Computed values

Task: estimate the r2SCAN ΔSCF on r2SCAN+rVV10 geometries result for a surface Hf atom (bonded to 4 O, and to 2 O of the adsorbate; 0.7 Å below the adsorbate-free surface's top heavy atom) beside reacted hexafluoroacetylacetone (enol) (split into C5HF6O2 (on Hf and O) and H (on O)) on clean m-HfO2(001) (surface coverage 0.95 nm⁻²) (remark: its lab check passed, but had no case like this; the surface is metastable, as it has a lower form; other products may be lower; less sure for a transition metal in a compound).
Answer: ΔEB(Hf 4f7/2) relative to the substrate line -0.27 eV, initial-state contribution to the substrate-referenced hafnium 4f7/2 binding-energy shift -0.43 eV and final-state (screening) contribution to the Hf 4f7/2 binding energy shift from the substrate line 0.16 eV

Q: What does r2SCAN ΔSCF on r2SCAN+rVV10 geometries give for a Hf atom (in Cl3Hf; bonded to 3 Cl, and to 3 O of the surface) of the adsorbed product of the step HfCl4 → HfCl3* + Cl* on siloxane-terminated α-quartz SiO2(0001) surface (surface coverage 0.70 nm⁻²) (remark: not checked against measurements; the product may have lower forms; less sure for a transition metal in a compound)?
A: The hafnium 4f7/2 core-electron binding energy shift (ΔCEBE) from Hf bonded to 4 Cl in gaseous HfCl4 is -1.21 eV, the Hf 4f7/2 CLS in the initial-state approximation, relative to Hf bonded to 4 Cl in an isolated HfCl4 molecule is -0.48 eV and the Hf 4f7/2 final-state shift (screening part only) vs. Hf bonded to 4 Cl in HfCl4(g) is -0.73 eV.

Q: What does r2SCAN ΔSCF on r2SCAN+rVV10 geometries give for a Hf atom (bonded to 3 N and 5 C) of intact adsorbed HfCp(NMe2)3 on clean (110) surface of GaAs (surface coverage 0.74 nm⁻²) (remark: not checked against measurements; less sure for a transition metal in a compound)?
A: The hafnium 4f7/2 binding energy minus that of hafnium bonded to 3 nitrogen and 5 carbon atoms in gaseous HfCp(NMe2)3 is 0.63 eV, the initial-state part of the Hf 4f7/2 shift (relative to Hf bonded to 3 N and 5 C in gaseous HfCp(NMe2)3) is 1.86 eV and the final-state (screening) part of the Hf 4f7/2 shift (relative to Hf bonded to 3 N and 5 C in gaseous HfCp(NMe2)3) is -1.23 eV.

Q: What does RPBE ΔSCF on r2SCAN+rVV10 geometries give for a Hf atom (bonded to 4 N, and to Cu of the surface) of intact adsorbed Hf(NEtMe)4 on pristine copper (111) substrate (surface coverage 0.67 nm⁻²) (remark: not checked against measurements; less sure for a transition metal in a compound)?
A: The core-level Hf 4f7/2 binding-energy shift (relative to Hf bonded to 4 N in gaseous Hf(NEtMe)4, after adding the adsorbate-free surface's work function) is 0.15 eV.